When CaMgGe (100) (Pnma) (18.5-Å-thick slab) is calculated with HSE03+SOC, the calculated bandgap energy is 0.3 eV.
When Tl2HgBr4 (001) (C2/m) (7.4-Å-thick slab) is calculated with hybrid DFT (HSE06), the calculated bandgap energy is 3.5 eV.
When Pb2CdTe3 (10-10) (P-3m1) (11.6-Å-thick slab) is calculated with hybrid DFT (HSE06), the calculated bandgap energy is 1.0 eV.
When La2FeAlO6 (I4/m) is calculated with WC (remark: not the ground state), the calculated bandgap energy is 0.5 eV.
When Zr2TiN3 (P-62c) is calculated with DFT (LDA), the calculated bandgap energy is 0.0 eV.
When Lu3NiAl3Ge2 (P-62m) is calculated with DFT (PBEsol), the calculated bandgap energy is 0.0 eV.
We ran sX-LDA on a free-standing 2D crystal of Hf3Zr2S5Se5 (Cm) (layer number N = 1) and found that its calculated bandgap energy is 1.1 eV.
We ran hybrid DFT (HSE06) on a (110) surface slab of ScAg8Zn2 (film thickness ~8 Å, plane indexed on the ordered lattice, Cu replacing the outermost Ag atoms) and found that its calculated bandgap energy is 0.0 eV.
When TaRh2Al (100) (I4/mmm) (4.0-Å-thick slab) is calculated with PBEsol+DMFT, the calculated bandgap energy is 0.0 eV.
When the (101) surface of Nb5Mo4Al (P4/mmm) (9.5 Å film) is calculated with DFT (r2SCAN), the calculated bandgap energy is 0.0 eV.
When Fe5Ni6Ge (Immm) is calculated with hybrid DFT (HSE06), the calculated bandgap energy is 0.0 eV.
We ran r2SCAN+SOC on Ag3Al5 (010) (Cm) (7.3-Å-thick slab) and found that its calculated bandgap energy is 0.0 eV.